Computed values

compound; space group; method; net magnetic moment [μB/atom]
(AsF5)15(COF4); Pm; rev-vdW-DF2; 0.00